Calculated properties

unsupported (110) nanosheet comprising 8 cationic layers of t-HfO2 (P42/nmc), indexed on a 3.6 × 3.6 × 5.2 Å cell, in-plane lattice relaxed, with areas as cut, bare by r2SCAN+rVV10 (remark: not checked against measurements) → mean cation Bader charge in cation layer 7 (counted from the face with the higher vacuum level) 2.66 e, mean cation Bader charge in cation layer 8 (counted from the face with the higher vacuum level) 2.58 e